r2SCAN predicts that a hydrogen interstitial defect (H_i) in filled skutterudite Fe4PrAs12 (remark: 4f moments left out) has a binding energy for single-H insertion of -0.32 eV, a ΔV on adding one H atom of 2.0 Å3 and a change in total magnetic moment of the cell on adding one H atom of -0.95 μ_B. r2SCAN gives a hydrogen interstitial defect (H_i) in orthorhombic Al4NiLu in Cmcm a binding energy for single-H insertion of -0.33 eV, a ΔV on adding one H atom of 1.9 Å3 and a change in total magnetic moment of the cell on adding one H atom of 0.00 μ_B. r2SCAN gives interstitial H in AlB2-type VB2 in P6/mmm a binding energy for single-H insertion of -2.16 eV, a ΔV on adding one H atom of 2.5 Å3 and a change in total magnetic moment of the cell on adding one H atom of 0.00 μ_B. r2SCAN predicts that a hydrogen interstitial defect (H_i) in γ′-Co3Ta has a binding energy for single-H insertion of 0.28 eV, a ΔV on adding one H atom of 1.0 Å3, a change in total magnetic moment of the cell on adding one H atom of -0.98 μ_B and a loss of net moment upon insertion of a single hydrogen atom of 0.98 μ_B. r2SCAN predicts that a hydrogen interstitial defect (H_i) in tetragonal ZnCu7Hf4Si8 in P-42m has a binding energy for single-H insertion of -1.36 eV, a ΔV on adding one H atom of 5.1 Å3 and a change in total magnetic moment of the cell on adding one H atom of 0.00 μ_B. r2SCAN predicts that a hydrogen interstitial defect (H_i) in D019 Ir3W has a binding energy for single-H insertion of -1.13 eV, a ΔV on adding one H atom of 2.5 Å3 and a change in total magnetic moment of the cell on adding one H atom of 0.00 μ_B. r2SCAN+rVV10 gives a hydrogen interstitial defect (H_i) in trigonal Al2GaAs3 in P3m1 a binding energy for single-H insertion of -1.93 eV, a ΔV on adding one H atom of -0.2 Å3 and a change in total magnetic moment of the cell on adding one H atom of 0.00 μ_B. r2SCAN predicts that interstitial H in LiB6C in Cmce has a binding energy for single-H insertion of -1.70 eV, a ΔV on adding one H atom of 7.6 Å3 and a change in total magnetic moment of the cell on adding one H atom of 1 μ_B.